Calculated properties

We ran GGA-PBEsol on a neutral Al vacancy defect (v_{Al}) in AlSi2O6 (C222) (36-atom cell, chemical potentials of the pure elements) and found that its formation energy is 14.8 eV. When YRu2GeSi (I4mm) is calculated with r²SCAN, the lattice constant a is 4.197 Å, the lattice constant c is 9.685 Å, the density is 7.625 g/cm³, the mean distance to the nearest neighbour is 2.530 Å and the shortest distance between two atoms is 2.348 Å. When a sheet of CeH2P2O6 (P-3m1) (2 layers) is calculated with HISS, the ionization energy is 8.5 eV. When the (10-10) La3Au2Ag3 surface (P-62m) (12.9 Å thick) is calculated with optPBE-vdW, the work function is 3.2 eV. When a neutral Br vacancy in a sheet of CdMn2Br6 (36-atom cell) is calculated with HSE, the calculated widest gap near the Fermi level is 3.617 eV, the net spin moment of the cell is 39 μB and the largest spin moment on one atom is 4.626 μB. When the (010) Pb2Sn2SeTe3 surface (C2/m) (8.9 Å thick) is calculated with HSE (remark: doubtful: it includes the strain energy of another functional's geometry), the surface energy is 0.2 J/m². We ran GGA-PBEsol on Ra4Mg4SbP3H4 (P3m1) and found that its hole mass (harmonic mean over directions) is 0.652 m_e and its energy of mixing from RaMgPH and RaMgSbH in the P3m1 structure is 7.520 meV/atom. When In6GaSn2 (C2/m) is calculated with HSE, the calculated band gap is 0.0 eV.